Computed values

r2SCAN meta-GGA gives La2Co4Cu5Ag (space group Pmmm) an energy advantage of parallel spin alignment over the best alternative arrangement of -44 meV per magnetic atom.
r2SCAN+U predicts that NiSiO4 (space group C2/m) has an energy advantage of parallel spin alignment over the best alternative arrangement of -1 meV per magnetic atom.
r2SCAN+rVV10 predicts that SnNiLa2S6 (space group P2_1/c) has an energy advantage of parallel spin alignment over the best alternative arrangement of -15 meV per magnetic atom.
r2SCAN meta-GGA predicts that Cu2Mn6MgBa3As6Te2 (space group Imm2) has an energy advantage of parallel spin alignment over the best alternative arrangement of -392 meV per magnetic atom.
r2SCAN meta-GGA predicts that Al6Ni4MgSiO16 (space group I-42d) has an energy advantage of parallel spin alignment over the best alternative arrangement of -5 meV per magnetic atom.
r2SCAN+U gives LaNiO2 (space group C2/m) an energy advantage of parallel spin alignment over the best alternative arrangement of -3 meV per magnetic atom.
r2SCAN+rVV10 predicts that MoAgPO4F2 (space group I-4) has an energy advantage of parallel spin alignment over the best alternative arrangement of -3.6 meV per magnetic atom.
r2SCAN meta-GGA predicts that TcRe2O6 (space group P-31m) has an energy advantage of parallel spin alignment over the best alternative arrangement of -55 meV per magnetic atom.
r2SCAN meta-GGA gives NiMnTi2N4 (space group P4/mmm) an energy advantage of parallel spin alignment over the best alternative arrangement of -205 meV per magnetic atom.
r2SCAN+rVV10 gives Co2NbAs3 (space group Pnma) an energy advantage of parallel spin alignment over the best alternative arrangement of -7 meV per magnetic atom.
r2SCAN meta-GGA predicts that IrCa3O5 (space group Pmma) has an energy advantage of parallel spin alignment over the best alternative arrangement of -6 meV per magnetic atom.
r2SCAN+U predicts that vanadium(III) oxyfluoride (space group P2/m) has an energy advantage of parallel spin alignment over the best alternative arrangement of -56 meV per magnetic atom.